Compound  Symmetry  Theory  Result  experimental value
Y5Ag  P4/mmm  r2SCAN meta-GGA  saturation magnetization 0.044 T; spin polarization at EF -5 %  -
tetragonal Mg2NiAg  P4/mmm, tetragonal  r2SCAN meta-GGA  saturation magnetization 0.045 T; spin polarization at EF -14 %  -
3R-Gd2Co7  -  r2SCAN meta-GGA  saturation magnetization 0.38 T; spin polarization at EF 68 %  Gd2Co7 (phase not stated): saturation moment per atom 0.267 μB (4.2 K, crystalline compound)
monoclinic Na2Mn2Br7  C2/m, monoclinic  r2SCAN+U+rVV10  saturation magnetization 0.30 T  -
tetragonal TaMn2Pt  P4/mmm, tetragonal  r2SCAN meta-GGA  saturation magnetization 0.98 T; spin polarization at EF -70 %  -
BaCeInBr6  P-31c  r2SCAN+U  saturation magnetization 0.031 T  -
rhombohedral Hf2NbFe8Al  R3m, rhombohedral  r2SCAN meta-GGA  saturation magnetization 1.07 T; spin polarization at EF -3 %  -
trigonal KCaNpCl6  P-31c, trigonal  r2SCAN+U  saturation magnetization 0.16 T  -
orthorhombic Gd3Pt  Pnma, orthorhombic  r2SCAN meta-GGA  saturation magnetization 2.40 T; spin polarization at EF 20 %  -
tetragonal Sc3Co2Pt  P4/mmm, tetragonal  r2SCAN meta-GGA  saturation magnetization 0.11 T; spin polarization at EF 53 %  -
orthorhombic Pd14CuAg  Amm2, orthorhombic  r2SCAN meta-GGA  saturation magnetization 0.23 T; spin polarization at EF -56 %  -
Mn5VO12  C2/m  r2SCAN+U+rVV10  saturation magnetization 0.98 T  -